vdW-DF2 run on ScGeBiTe4 (space group R3m, #160), 2D form, 1-layer slab finished: hole effective mass mh* harmonically averaged over directions = 0.460 m₀
DFT-PBEsol run on chalcopyrite CuAlSe2 (space group I-42d), Br substituting for Se, 1 in 16 finished: substitution energy E_sub = 1.59 eV
DFT (r2SCAN) run on Ga3Al4As7 (space group R3, #146), neutral arsenic antisite on the aluminum site (site 2 of 2), 28-atom supercell, referenced to the pure elements finished: defect formation enthalpy ΔHf = 2.75 eV
DFT-PBEsol run on Fe6CoSi (space group P4/mmm), Al substituting for Si, 1 in 4 (remark: doubtful: the average over energy may be far from the value at the Fermi level itself, and can even change the other way) finished: density of electronic states g(E) within roughly 0.4 eV on either side of the Fermi level = 0.889 states/eV per atom, spin polarisation near the Fermi level = -8.10 %
hybrid DFT (HSE06) run on CaP4 (space group P21/c), (010) surface, 10.3 Å film finished: average nearest-neighbor distance = 2.271 angstrom, slab thickness between the outermost nuclei = 8.585 angstrom, shortest interatomic distance d_min = 2.006 angstrom
rev-vdW-DF2 run on Sb2S2Te (space group R-3m, #166), 2D form, 2-layer finished: valence band maximum below the vacuum level = 5.91 eV
MACE-MPA-0 (machine-learned potential) run on Ca3PdZn8 (space group C2/m, #12), (100)-oriented surface, thickness t = 8.7 Å finished: surface formation energy = 0.76 J/m2
DFT-PBEsol run on Fe3Si (space group P63/mmc), (0001) surface, 4.1 Å film finished: surface formation energy = 2.20 J/m2